orthorhombic Zr2SrBaO6 [Pmm2, orthorhombic] | PBEsol | lattice parameter a 4.152 Å | length of lattice vector b 8.296 Å | unit cell dimension c 4.171 Å | theoretical density 5.818 g/cc | average nearest-neighbor distance 2.206 Å
high-temperature hexagonal CsCuCl3 [P63/mmc], at 1.5 GPa | PBE | lattice parameter a 7.112 Å | unit cell dimension c 5.925 Å | theoretical density 3.874 g/cc | average nearest-neighbor distance 2.665 Å | shortest Cl–X distance (X in the first shell) 2.442 Å | largest Cl–ligand distance in the first coordination shell 2.442 Å [experiment: CsCuCl3 (α, P63/mmc) at ambient pressure: a = 7.212, c = 6.141 Å (single crystal, 430 K, X-ray diffraction)]
Mg2CdGe3O6 [Cm] | PBEsol | lattice parameter a 13.42 Å | length of lattice vector b 3.080 Å | unit cell dimension c 8.208 Å | theoretical density 4.707 g/cc | average nearest-neighbor distance 1.950 Å | conventional unit-cell parameter β 98.91 degrees
InSbTe3, 2D slab | PBEsol | lattice parameter a 4.227 Å | average nearest-neighbor distance 2.952 Å | distance between the outermost atomic planes 7.058 Å | shortest Te–X distance (X in the first shell) 2.854 Å | largest Te–ligand distance in the first coordination shell 3.124 Å
rhombohedral ZnMgSi2O6 [R3, rhombohedral], external pressure of 6 GPa | r2SCAN | lattice parameter a 4.707 Å | unit cell dimension c 13.51 Å | theoretical density 4.650 g/cc | average nearest-neighbor distance 1.798 Å | average distance from the Si site to its 6 nearest neighbors 1.784 Å
monoclinic AlGa5N4P2 [Cm, monoclinic], (001) biaxial strain, ε = +1% | PBE | lattice parameter a 12.86 Å | length of lattice vector b 3.457 Å | unit cell dimension c 8.117 Å | theoretical density 4.729 g/cc | average nearest-neighbor distance 2.038 Å | shortest Ga–X distance (X in the first shell) 1.958 Å
orthorhombic SiC [Imm2, orthorhombic], (001) biaxial strain, ε = -4.5% | PBE | lattice parameter a 2.969 Å | length of lattice vector b 14.65 Å | unit cell dimension c 4.743 Å | theoretical density 3.227 g/cc | average nearest-neighbor distance 1.733 Å | shortest C–X distance (X in the first shell) 1.561 Å [experiment: unstrained SiC (4H, P63mc): density 3.21 g/cm³]
hexagonal LiKTe2 [P6_3/mmc, hexagonal], external pressure of 1.5 GPa | PBEsol | lattice parameter a 4.759 Å | unit cell dimension c 12.90 Å | theoretical density 3.954 g/cc | average nearest-neighbor distance 2.969 Å
trigonal Ge3Si [P3m1, trigonal], (0001) biaxial strain, ε = +1.2% | PBEsol | lattice parameter a 4.008 Å | unit cell dimension c 12.99 Å | theoretical density 4.519 g/cc | average nearest-neighbor distance 2.438 Å | shortest Si–X distance (X in the first shell) 2.419 Å | largest Si–ligand distance in the first coordination shell 2.441 Å
HfSiO4 [P-421m], at 10 GPa | r2SCAN | lattice parameter a 4.421 Å | unit cell dimension c 5.914 Å | theoretical density 7.775 g/cc | average nearest-neighbor distance 1.813 Å | shortest O–X distance (X in the first shell) 1.764 Å | largest O–ligand distance in the first coordination shell 2.033 Å [experiment: HfSiO4 (hafnon, zircon type, I41/amd) at ambient pressure: density 7 g/cm³]
orthorhombic GeSiO4 [Cmmm, orthorhombic], (001) biaxial strain, ε = +1.5% | PBEsol | lattice parameter a 6.153 Å | length of lattice vector b 6.221 Å | unit cell dimension c 2.762 Å | theoretical density 5.173 g/cc | average nearest-neighbor distance 1.819 Å | shortest Si–X distance (X in the first shell) 1.795 Å
AlVO4 [P-421m], at 4 GPa | PBEsol | lattice parameter a 4.510 Å | unit cell dimension c 5.521 Å | theoretical density 4.197 g/cc | average nearest-neighbor distance 1.795 Å | shortest Al–X distance (X in the first shell) 1.797 Å | largest Al–ligand distance in the first coordination shell 1.797 Å